First-principles data

Compound; Symmetry; Case; Functional; Remark; Result
Pd5Co3; P2/m; -; DFT (PBEsol); not the ground state; "density 11.12 g/cm³; mean distance to the nearest neighbour 2.595 Å; lattice constant a 5.304 Å; lattice constant b 3.762 Å; lattice constant c 5.308 Å; β of the conventional cell 91.80 °"
AlCr4CuSe8; F-43m; +2% [110] uniaxial strain; DFT (PBEsol); -; "density 5.504 g/cm³; mean distance to the nearest neighbour 2.426 Å; shortest distance from Al to its first shell of neighbours 2.414 Å; longest distance from Al to its first shell of neighbours 2.427 Å; mean transverse strain -0.635 %"
RuZrSi; Pnma; -; DFT (r2SCAN); -; "density 7.565 g/cm³; mean distance to the nearest neighbour 2.568 Å; lattice constant a 6.509 Å; lattice constant b 4.094 Å; lattice constant c 7.261 Å; shortest distance from Ru to another atom 2.434 Å"
Ga4Hf5; P63/mcm; -; DFT (r2SCAN); -; "density 11.56 g/cm³; mean distance to the nearest neighbour 2.766 Å; lattice constant a 8.233 Å; lattice constant c 5.734 Å; mean distance from the Ga site to its first shell of neighbours 2.869 Å"
PtReS2Se2; Cm; -; r²SCAN+D3(BJ); -; "density 8.469 g/cm³; mean distance to the nearest neighbour 2.383 Å; lattice constant a 12.46 Å; lattice constant b 3.541 Å; lattice constant c 5.942 Å; β of the conventional cell 115.5 °"
Nb5S2; I4/mmm; -; r²SCAN+D3(BJ); -; "density 7.438 g/cm³; mean distance to the nearest neighbour 2.605 Å; lattice constant a 3.306 Å; lattice constant c 21.60 Å; mean distance from the S site to its 9 nearest neighbours 2.836 Å"
Cu15Ni; P-6m2; -; DFT (r2SCAN); -; "density 9.229 g/cm³; mean distance to the nearest neighbour 2.515 Å; lattice constant a 5.041 Å; lattice constant c 8.273 Å; mean distance from the Ni site to its 12 nearest neighbours 2.519 Å"
RuW3S4; P-1; -; DFT (r2SCAN); -; "density 10.02 g/cm³; mean distance to the nearest neighbour 2.372 Å; lattice constant a 6.391 Å; lattice constant b 6.416 Å; lattice constant c 6.480 Å; mean distance from the Ru site to its 6 nearest neighbours 2.469 Å"
In6Cr6P2N; C2/m; -; DFT (r2SCAN); -; "density 6.472 g/cm³; mean distance to the nearest neighbour 2.414 Å; lattice constant a 5.768 Å; lattice constant b 10.01 Å; lattice constant c 9.770 Å; β of the conventional cell 101.5 °"
BiMg2KRbSb; Aem2; -; DFT (PBEsol); -; "density 4.194 g/cm³; mean distance to the nearest neighbour 3.176 Å; lattice constant a 9.752 Å; lattice constant b 9.711 Å; lattice constant c 16.86 Å"
NbPb2O4; I4/mmm; -; DFT (r2SCAN); -; "density 8.968 g/cm³; mean distance to the nearest neighbour 2.142 Å; lattice constant a 4.007 Å; lattice constant c 13.17 Å; mean distance from the Pb site to its 9 nearest neighbours 2.823 Å"
CrMn2Te6; C2/m; -; r²SCAN+rVV10; -; "density 6.475 g/cm³; mean distance to the nearest neighbour 2.702 Å; lattice constant a 13.85 Å; lattice constant b 3.897 Å; lattice constant c 9.029 Å; β of the conventional cell 102.5 °"
ScAgTe2; P3m1; -; hybrid DFT (HSE06); -; "density 5.775 g/cm³; mean distance to the nearest neighbour 2.808 Å; lattice constant a 4.256 Å; lattice constant c 7.480 Å; mean distance from the Te site to its first shell of neighbours 2.905 Å"
RuTa2; P-3m1; -; DFT (r2SCAN); -; "density 15.71 g/cm³; mean distance to the nearest neighbour 2.735 Å; lattice constant a 4.522 Å; lattice constant c 5.526 Å; mean distance from the Ta site to its 8 nearest neighbours 2.768 Å"
PdMoS4; P21/c; -; DFT (r2SCAN); -; "density 5.464 g/cm³; mean distance to the nearest neighbour 2.322 Å; lattice constant a 5.774 Å; lattice constant b 5.878 Å; lattice constant c 5.921 Å; β of the conventional cell 91.04 °"
Bi2GeN; P63/mmc; -; DFT (r2SCAN); -; "density 9.776 g/cm³; mean distance to the nearest neighbour 2.712 Å; lattice constant a 3.507 Å; lattice constant c 16.09 Å; mean distance from the Bi site to its 3 nearest neighbours 2.552 Å"